Compound	Symmetry	Case	Theory	Remark	Result
AuIn (110)	P4/mmm	film thickness 5.3 Å	GGA-PBE	-	average nearest-neighbor distance ⟨dNN⟩ 2.977 angstrom; slab thickness d between the centres of the outermost atoms 2.685 angstrom; shortest nearest-neighbor distance 2.977 angstrom
ordered CdS0.2Se0.8 (100)	Imm2	film thickness 4.3 Å	r2SCAN meta-GGA	-	average nearest-neighbor distance ⟨dNN⟩ 2.534 angstrom; slab thickness d between the centres of the outermost atoms 2.744 angstrom; shortest nearest-neighbor distance 2.460 angstrom
LaCo2As2 (101)	I4/mmm	film thickness 3.8 Å	GGA-PBE	-	average nearest-neighbor distance ⟨dNN⟩ 2.411 angstrom; slab thickness d between the centres of the outermost atoms 2.831 angstrom; shortest nearest-neighbor distance 2.305 angstrom
Hf4CN (100)	Cmmm	film thickness 15.0 Å	GGA-PBEsol	-	average nearest-neighbor distance ⟨dNN⟩ 2.217 angstrom; slab thickness d between the centres of the outermost atoms 13.99 angstrom; shortest nearest-neighbor distance 2.162 angstrom
alpha-elemental iron (111)	-	film thickness 7.2 Å	GGA-PBEsol	-	average nearest-neighbor distance ⟨dNN⟩ 2.350 angstrom; slab thickness d between the centres of the outermost atoms 6.235 angstrom; shortest nearest-neighbor distance 2.324 angstrom
W4BO (100)	I-4m2	film thickness 8.7 Å	GGA-PBE	-	average nearest-neighbor distance ⟨dNN⟩ 2.121 angstrom; slab thickness d between the centres of the outermost atoms 7.529 angstrom; shortest nearest-neighbor distance 2.001 angstrom
MoFe2B4 (001)	Immm	film thickness 12.6 Å	GGA-PBE	-	average nearest-neighbor distance ⟨dNN⟩ 1.949 angstrom; slab thickness d between the centres of the outermost atoms 10.90 angstrom; shortest nearest-neighbor distance 1.786 angstrom
SrSi2	P4132	(001) surface, 9.8 Å film	r2SCAN meta-GGA	doubtful	average nearest-neighbor distance ⟨dNN⟩ 2.638 angstrom; shortest nearest-neighbor distance 2.347 angstrom
delafossite PtCoO2 (11-20)	-	film thickness 7.0 Å	r2SCAN meta-GGA	-	average nearest-neighbor distance ⟨dNN⟩ 1.904 angstrom; slab thickness d between the centres of the outermost atoms 5.680 angstrom; shortest nearest-neighbor distance 1.865 angstrom
orthorhombic sodium metatantalate (001)	Pnma	film thickness 8.2 Å	GGA-PBEsol	-	average nearest-neighbor distance ⟨dNN⟩ 1.999 angstrom; slab thickness d between the centres of the outermost atoms 7.471 angstrom; shortest nearest-neighbor distance 1.807 angstrom
GeSb2Te4	R3m	sheet, 1 layer	r2SCAN+rVV10	-	average nearest-neighbor distance ⟨dNN⟩ 2.959 angstrom; separation of the outermost nuclei along the surface normal 11.07 angstrom; unit-cell parameter a 4.216 angstrom
Sn2GeSe6	P-31m	two-dimensional crystal, 3L	PBE+D3(BJ)	-	average nearest-neighbor distance ⟨dNN⟩ 2.622 angstrom; separation of the outermost nuclei along the surface normal 15.19 angstrom; mean interlayer distance 6.028 angstrom
MnP-type palladium monosilicide (100)	-	film thickness 16.6 Å	GGA-PBEsol	-	average nearest-neighbor distance ⟨dNN⟩ 2.417 angstrom; slab thickness d between the centres of the outermost atoms 15.64 angstrom; shortest nearest-neighbor distance 2.365 angstrom
NiCuAl	F-43m	(110) surface, 3.9 Å film	GGA-PBE	-	average nearest-neighbor distance ⟨dNN⟩ 2.381 angstrom; slab thickness d between the centres of the outermost atoms 2.248 angstrom; shortest nearest-neighbor distance 2.351 angstrom
RhGe	-	(100) film, about 9 Å thick, with Si for the outermost Ge	GGA-PBE	-	average nearest-neighbor distance ⟨dNN⟩ 2.415 angstrom; separation of the outermost nuclei along the surface normal 7.227 angstrom; shortest interatomic distance between a substituted site and the remainder of the film 2.349 angstrom
CoCu2 (110)	Fm-3m	film thickness 3.9 Å	GGA-PBE	-	average nearest-neighbor distance ⟨dNN⟩ 2.395 angstrom; slab thickness d between the centres of the outermost atoms 2.340 angstrom; shortest nearest-neighbor distance 2.395 angstrom
Fe3Pt	-	(111) film, about 11 Å thick, with Ru for the outermost Fe	GGA-PBEsol	-	average nearest-neighbor distance ⟨dNN⟩ 2.531 angstrom; separation of the outermost nuclei along the surface normal 8.666 angstrom; shortest interatomic distance between a substituted site and the remainder of the film 2.507 angstrom
TiCoSi	Pnma	(001) surface, 10.4 Å film	GGA-PBE	-	average nearest-neighbor distance ⟨dNN⟩ 2.363 angstrom; slab thickness d between the centres of the outermost atoms 8.990 angstrom; shortest nearest-neighbor distance 2.241 angstrom
TaCo3	-	film with its surfaces parallel to the (0001) planes, ~10 Å thick, outermost Co replaced by Al	GGA-PBEsol	-	average nearest-neighbor distance ⟨dNN⟩ 2.466 angstrom; separation of the outermost nuclei along the surface normal 9.154 angstrom; shortest interatomic distance between a substituted site and the remainder of the film 2.644 angstrom
Ga3AlAs3Sb (11-20)	P3m1	film thickness 6.2 Å	GGA-PBE	-	average nearest-neighbor distance ⟨dNN⟩ 2.498 angstrom; slab thickness d between the centres of the outermost atoms 4.938 angstrom; shortest nearest-neighbor distance 2.447 angstrom
CoAg (11-20)	P-6m2	film thickness 8.1 Å	GGA-PBE	-	average nearest-neighbor distance ⟨dNN⟩ 2.479 angstrom; slab thickness d between the centres of the outermost atoms 7.263 angstrom; shortest nearest-neighbor distance 2.237 angstrom
InPb	-	(010) film, about 10 Å thick ({110} on the underlying cubic axes), with Tl for the outermost In	GGA-PBEsol	-	average nearest-neighbor distance ⟨dNN⟩ 3.308 angstrom; separation of the outermost nuclei along the surface normal 8.421 angstrom; shortest interatomic distance between a substituted site and the remainder of the film 3.318 angstrom
Si3CGe2	P3m1	(11-20) surface, 5.5 Å film	GGA-PBEsol	-	average nearest-neighbor distance ⟨dNN⟩ 2.156 angstrom; slab thickness d between the centres of the outermost atoms 4.745 angstrom; shortest nearest-neighbor distance 1.824 angstrom
rutile-type tungsten(IV) oxide (100)	-	film thickness 4.9 Å	DFT-LDA	-	average nearest-neighbor distance ⟨dNN⟩ 1.929 angstrom; slab thickness d between the centres of the outermost atoms 5.111 angstrom; shortest nearest-neighbor distance 1.929 angstrom